DFT results

Compound	Symmetry	Functional	Result
Na4HgPt3O8	C2/m	r2SCAN	V/N 12.4 Å3/atom
rhombohedral V8NbZr3	No. 160	r2SCAN	magnetization 0.17 T; P(E_F) -10 %